Computed values

compound & space group & case & theory & remark & result \\
\hline
HfZrO4 & Pc & F on O's site next to interstitial H, polar orthorhombic phase, Hf and Zr in alternate (001) planes, charge -1, spin 1/2, on the O site with 1 Hf and 2 Zr at a mean 2.11 Å, about C1 symmetry, nucleus: Zr with 1 H at 2.04 Å, 6 O at 2.06 to 2.55 Å and 1 F at 2.50 Å, 3.51 Å from the atom with the most spin & DD-PBE0 on HSE06 geometries & this charge is never the stable one & integrated spin magnetization in the atom's Voronoi volume 0.249 electrons \\
monoclinic HfO2 & - & point defect Cu(Hf), charge +1, spin 1, about C1 symmetry, nucleus: Hf with 7 O at 2.03 to 2.32 Å, 2.32 Å from the atom with the most spin & PBEsol on HSE06 geometries & a lower, rearranged state exists; the ground state is unsure & integrated spin magnetization in the atom's Voronoi volume -0.013 electrons \\
beta-Si3N4 & - & point defect Ga(Si), charge 0, spin 1/2, about Cs symmetry, nucleus: Si with 4 N at 1.72 to 1.77 Å, 1.77 Å from the atom with the most spin, mean of 2 alike & r2SCAN on HSE06 geometries & - & integrated spin magnetization in the atom's Voronoi volume -0.001 electrons \\
diamond cubic Si & Fd-3m & Ag on Si's site next to interstitial H, charge +1, spin 1/2, about C1 symmetry, nucleus: Si with 4 Si at 2.35 to 2.36 Å, 3.74 Å from the atom with the most spin & DD-PBE0 on HSE06 geometries & - & integrated spin magnetization in the atom's Voronoi volume 0.030 electrons \\
hexagonal La2O3 & - & point defect O(i), charge -1, spin 1/2, about C2h symmetry, nucleus: La with 7 O at 2.35 to 2.72 Å, 4.82 Å from the atom with the most spin, mean of 2 alike & PBEsol on HSE06 geometries & this charge is never the stable one & integrated spin magnetization in the atom's Voronoi volume 0.010 electrons \\
rutile SnO2 & P42/mnm & vacancy of Sn next to interstitial H, charge -2, spin 1/2, about C1 symmetry, nucleus: Sn with 6 O at 2.06 to 2.08 Å, 3.58 Å from the atom with the most spin & r2SCAN on HSE06 geometries & - & integrated spin magnetization in the atom's Voronoi volume -0.001 electrons \\
low quartz (SiO2) & - & C(Si)–Cu(i) center, charge +2, spin 1/2, about C1 symmetry, nucleus: Cu with 3 O at 1.80 to 2.14 Å and 1 Si at 2.61 Å, part of the defect and with the most spin & r2SCAN on HSE06 geometries & - & integrated spin magnetization in the atom's Voronoi volume 0.664 electrons \\
zinc blende Si0.5Ge0.5 & - & point defect C(i), an ordered alloy, charge +1, spin 1/2, about C2v symmetry, nucleus: Si with 4 Ge at 2.39 to 2.40 Å, 9.17 Å from the atom with the most spin, mean of 4 alike & r2SCAN on HSE06 geometries & sensitive to the k-mesh & integrated spin magnetization in the atom's Voronoi volume 0.004 electrons \\
4H-SiC & P63mc & interstitial Fe, 4H polytype, charge 0, spin 1, about C3v symmetry, nucleus: Si with 4 C at 1.85 to 2.05 Å and 1 Fe at 2.21 Å, 2.21 Å from the atom with the most spin, mean of 3 alike & DD-PBE0 on HSE06 geometries & - & integrated spin magnetization in the atom's Voronoi volume 0.012 electrons \\
zinc blende GaAs & F-43m & N(As)–V(Ga) center, charge -1, spin 1, about Cs symmetry, nucleus: Ga with 4 As at 2.46 to 2.49 Å, 4.5 Å from the atom with the most spin, mean of 2 alike & PBEsol on HSE06 geometries & - & integrated spin magnetization in the atom's Voronoi volume 0.028 electrons \\
zircon-type HfSiO4 & - & V(O)–H(i) center, charge 0, spin 1/2, about Cs symmetry, nucleus: Hf with 7 O at 2.12 to 2.25 Å, with the most spin & DD-PBE0 on HSE06 geometries & this charge is never the stable one & integrated spin magnetization in the atom's Voronoi volume 0.305 electrons \\
diamond-cubic Ge & - & point defect V(Ge), at the measured lattice, charge -3, spin 1/2, about C1 symmetry, nucleus: Ge with 4 Ge at 2.45 to 2.49 Å, 4.31 Å from the atom with the most spin & PBEsol on HSE06 geometries & probably depends on the cell's size; sensitive to the k-mesh & integrated spin magnetization in the atom's Voronoi volume 0.030 electrons \\
bixbyite In2O3 & Ia-3 & Zn on In's site next to a vacancy of In, charge -1, spin 1/2, on the In site with 6 O at a mean 2.18 Å and the In site with 6 O at a mean 2.19 Å, about C1 symmetry, nucleus: O with 1 Zn at 2.13 Å and 3 In at 2.17 to 2.20 Å, 2.88 Å from the atom with the most spin & r2SCAN on HSE06 geometries & - & integrated spin magnetization in the atom's Voronoi volume 0.017 electrons \\
Si2N2O & Cmc2_1 & point defect P(Si), charge -2, spin 1/2, about C1 symmetry, nucleus: Si with 1 O at 1.63 Å and 3 N at 1.72 to 1.76 Å, 3.13 Å from the atom with the most spin & HSE & this charge is never the stable one & integrated spin magnetization in the atom's Voronoi volume 0.006 electrons; net s-electron spin within the atom's projector augmented-wave sphere 0.001 electrons; p-projected spin magnetization within the atom's PAW sphere 0.002 electrons; d-orbital spin population in the atom's PAW sphere 0.002 electrons \\
zinc-blende GaP & F-43m & vacancy of Ga next to a vacancy of P, charge -1, spin 1/2, about Cs symmetry, nucleus: P with 4 Ga at 2.33 to 2.38 Å, 2.33 Å from the atom with the most spin, mean of 2 alike & r2SCAN on HSE06 geometries & this charge is never the stable one & integrated spin magnetization in the atom's Voronoi volume 0.031 electrons \\